compound & space group & case & functional & remark & result \\
\hline
ordered In$_2$Sc$_{0.5}$Al$_{0.5}$As$_2$N & P3m1 & - & HSE & - & calculated band gap 0.00 eV \\
ordered W$_{0.5}$Mo$_{0.5}$SSe & P$\bar{6}$m2 & point defect $\mathrm{W_{Se}}^{0}$, simulation box of 24 atoms & rev-vdW-DF2 & - & total spin magnetic moment of the cell 1.998 μB; max. atomic spin moment m$_s$ 1.119 μB \\
RuPt$_4$ & Immm & (001) facet, 6.9 Å thick film & PET-OMat-S (machine-learned potential) & - & surface energy 1.83 J/m^2 \\
Sn4Se7S & R3m & - & GGA-PBE & doubtful: it includes the strain energy of another functional's geometry & ΔH$_{mix}$ relative to SnS$_2$ (Fd$\bar{3}$m) and SnSe$_2$ (Fd$\bar{3}$m) 1.679 meV per atom \\
L12 Ni$_3$Fe & Pm$\bar{3}$m & (111) facet, 8.1 Å thick film & GGA-PBE & doubtful & spin polarization near the Fermi level -63.37 % \\
SnPb$_2$Se$_2$Te & C2/m & point defect $\mathrm{Al_{Sn}}$, 1/5 substitution & PET-MAD-S 1.6 (machine-learned potential) & - & ΔE$_{sub}$ -0.06 eV \\
W2MoSi6 & C222 & (001) surface, 6.6 Å film & GGA-PBEsol & - & E$_{vac}$ − E$_F$ 4.35 eV \\
Mn$_3$VFe$_4$Co$_4$Si$_4$ & P$\bar{4}$3m & - & GGA-PBE & - & heat of formation -0.43 eV per atom \\
Ga$_3$As$_2$P & I$\bar{4}$m2 & (100) facet, 6.0 Å thick film & r²SCAN & - & electron affinity (EA) 4.82 eV \\
In$_3$NAsSb & P3m1 & - & SevenNet-0 (machine-learned potential) & - & B$_0$ 51 GPa \\
hexagonal WSi$_2$ & - & - & HSE & - & calculated smallest valence-to-conduction band gap at the same k-point 1.132 eV \\
ordered WS$_{1.5}$Se$_{0.5}$ & P3m1 & - & r2SCAN+D3(BJ) & - & calculated largest energy gap near the Fermi level 1.012 eV; calculated energy gap between occupied and unoccupied states 1.012 eV \\
Li$_4$CdP$_2$ & R$\bar{3}$m & (11$\bar{2}$0) facet, 6.6 Å thick film & GGA-PBE & - & electron affinity (EA) 3.27 eV \\
FeOCl-type ZrNI & - & - & r2SCAN+rVV10 & - & calculated band gap 1.67 eV \\
TaNbCo4 & F-43m & neutral Nb-on-Ta antisite, 24-atom cell & GGA-PBE & doubtful & total spin magnetic moment of the cell 3.637 μB \\
orthorhombic Cd3SSeTe(1 0 0) slab & Imm2 & 6.6 Å film & r²SCAN & - & ionisation energy 5.61 eV \\